Formula & Symmetry & Functional & Quadrupolar splitting (QS) of tin-119 [mm/s] \\
\hline
CoSn3F3 & R3m & r2SCAN+rVV10 & 5.25 \\